Simulation summary

Calculations on In5SnBi2SbTe [P1] with optB86b-vdW (remark: doubtful: it includes the strain energy of another functional's geometry) yield a ΔH$_{mix}$ relative to In$_5$SnSb$_3$Te (P1) and In$_5$SnBi$_3$Te (P1) of 0.576 meV atom⁻¹.
With HSE, we obtain for In$_5$SnBiSb$_2$Te [P1] (remark: doubtful: the k-mesh, or the interpolation on it, may be too coarse) a ΔH$_{mix}$ relative to In$_5$SnSb$_3$Te (P1) and In$_5$SnBi$_3$Te (P1) of 2.943 meV atom⁻¹.